rev-vdW-DF2 gives As2O3 in C2 an average bond length from O to its 2 closest atoms of 1.824 Å.
PBEsol predicts that monoclinic CaRu2S4O2 in C2 has an average bond length from O to its 2 closest atoms of 1.983 Å and an average bond length from S to its 2 closest atoms of 2.322 Å.